DFT results

We ran r²SCAN on η-AuSn4 (Ccce, orthorhombic) and found that its theoretical bandgap is 0.00 eV.